First-principles data

Dy$_2$O$_2$(CN$_2$) (No. 164) was studied in r²SCAN, where its average Dy Bader charge equals 2.18 e, its average C Bader charge equals 1.76 e, its average O Bader charge equals -1.40 e and its average N Bader charge equals -1.66 e.

Within r²SCAN, the Mg-Zr-Au compound Mg$_5$ZrAu$_6$ (No. 71) is found to have a ⟨V$_{Bader}$⟩(Mg) of 5.8 Å^3, a ⟨V$_{Bader}$⟩(Zr) of 13.4 Å^3 and a ⟨V$_{Bader}$⟩(Au) of 29.1 Å^3.

strontium iridium arsenide (SrIrAs$_2$) (No. 166) was studied in r²SCAN, where its DOS at E$_F$ equals 0.40 per eV per atom.

Within r²SCAN, Ca6InO8 (Fm-3m) is found to have a closest In–O contact distance of 2.17 angstrom and a closest Ca–O contact distance of 2.38 angstrom.

the Sc-Ti-Ni compound Sc$_4$TiNi$_5$ (No. 123) was studied in r²SCAN, where its enthalpy of formation equals -0.44 eV/atom.

Within r²SCAN + spin-orbit coupling, C17H15IO2S (P-1) is found to have a hole-band spin splitting of 0.00 meV, a k-linear spin-splitting coefficient of the valence band of 0.00 eV Å, a spin splitting of the conduction band of 0.00 meV and a conduction-band spin-splitting coefficient α of 0.00 eV Å.

C$_6$H$_{15}$N$_3$O$_{10}$P$_2$ (No. 4) was studied in HSE06, where its calculated VBM–CBM gap equals 5.98 eV.

Within r²SCAN+rVV10 shifted to the HSE06 gap, PdTeI$_2$ (No. 2) is found to have a real part of the refractive index at 589 nm with the electric field 24° off the a axis of 3.66, a principal refractive index at 589 nm (27° from b) of 4.32 and a n (λ = 589 nm, E at 10° to c) of 4.98.

Within r²SCAN+U+rVV10, C$_4$H$_8$CoO$_7$ (No. 2) is found to have an O 2p orbital occupancy per atom of 4.9 and an occupied O 2p band centre relative to the VBM of -4.05 eV.

the Sr-Au-In compound SrAu$_2$In$_5$ (No. 71) was studied in r²SCAN, where its elastic modulus c$_{11}$ equals 87.1 GPa, its elastic modulus c$_{12}$ equals 40.3 GPa, its elastic modulus c$_{13}$ equals 34.8 GPa, its elastic modulus c$_{22}$ equals 116 GPa, its elastic modulus c$_{23}$ equals 46.7 GPa and its elastic modulus c$_{33}$ equals 94.8 GPa.

the Mg-Ta-Ir compound MgTa$_2$Ir$_2$ (No. 127) was studied in r²SCAN, where its V$_{zz}$(Mg) equals 0.75 ×10²¹ V/m², its η of the EFG at Mg equals 0.00, its absolute value of eQV_zz/h at the magnesium nucleus equals 3.60 MHz, its max. NQR freq. (Mg) equals 1.08 MHz, its V$_{zz}$(Ta) equals 27.4 ×10²¹ V/m² and its η of the EFG at Ta equals 0.22.

Within r²SCAN, the Rh-Au-Sn compound Rh$_2$AuSn (No. 225) is found to have a Rh 4d orbital occupancy per atom of 8.5, an E$_F$-referenced center of mass of the occupied Rh 4d partial DOS of -2.10 eV, an Au 5d orbital occupancy per atom of 9.7, an E$_F$-referenced center of mass of the occupied Au 5d partial DOS of -4.45 eV, a Sn 5s orbital occupancy per atom of 1.3 and an E$_F$-referenced center of mass of the occupied Sn 5s partial DOS of -8.26 eV.